{"compound": "Y2WMoC3", "space_group": "Cm", "method": "r²SCAN", "EFG tensor eigenvalue V_zz for W [×10²¹ V/m²]": -20.6, "(V_xx − V_yy)/V_zz at the W site": 0.18, "EFG tensor eigenvalue V_zz for Mo [×10²¹ V/m²]": -8.17, "(V_xx − V_yy)/V_zz at the Mo site": 0.29, "absolute value of the nuclear quadrupole coupling constant of molybdenum [MHz]": 4.35, "highest NQR transition frequency for Mo [MHz]": 1.28}
{"compound": "LaMgAg2", "space_group": "P63/mmc", "method": "r²SCAN", "ΔH_f [eV/atom]": -0.28}
{"compound": "Y2RhCu", "space_group": "P4/mmm", "method": "r²SCAN", "average Bader volume per Y atom [Å^3]": 15.5, "average Bader volume per Rh atom [Å^3]": 27.6, "average Bader volume per Cu atom [Å^3]": 22.6}
{"compound": "Cs4SrHg3F12", "space_group": "Im-3m", "method": "r2SCAN shifted to the HSE06 gap", "absorption threshold for vertical transitions at α = 10 μm⁻¹ [eV]": 5.28, "optical absorption coefficient for vertical transitions at a wavelength of 589 nm [per μm]": 0.00, "ideal solar cell efficiency η (thickness L = 0.5 μm, direct absorption) [%]": 0.0}
{"compound": "Sc2AgZn", "space_group": "Pmma", "method": "r²SCAN", "elastic shear modulus [GPa]": 39.6, "Young's modulus [GPa]": 103, "transverse contraction ratio": 0.30, "mass per unit volume [g/cm^3]": 5.69, "B [GPa]": 84.7, "universal elastic anisotropy (A_U)": 0.74}
{"compound": "Cs2BaSnO4", "space_group": "I-4", "method": "HSE", "computed band gap [eV]": 4.22}
{"compound": "BaNpMoO6", "space_group": "P312", "method": "r²SCAN", "electron eff. mass (ab plane) [mₑ]": 16, "electron mass parallel to the c-axis [mₑ]": 4.2}
{"compound": "CuHfSnS3", "space_group": "Pmma", "method": "r2SCAN+rVV10", "density of states at the Fermi energy including spin-orbit interaction [per eV per atom]": 0.21}
{"compound": "Ba2Ga3Ge", "space_group": "Pmm2", "method": "r²SCAN", "ΔH_f [eV/atom]": -0.63}
{"compound": "Y2Ni3PdAs4", "space_group": "P-4m2", "method": "r²SCAN", "elastic shear modulus [GPa]": 43.1, "Young's modulus [GPa]": 117, "transverse contraction ratio": 0.35, "mass per unit volume [g/cm^3]": 7.62, "B [GPa]": 131, "universal elastic anisotropy (A_U)": 0.13}
{"compound": "MgIr2Zn6", "space_group": "R-3m", "method": "r²SCAN", "absolute value of the nuclear quadrupole coupling constant of zinc [MHz]": 16.3, "highest NQR transition frequency for Zn [MHz]": 4.87}
{"compound": "V2Mo2Al3", "space_group": "R-3m", "method": "r²SCAN", "density of electronic states at ε_F [per eV per atom]": 0.85}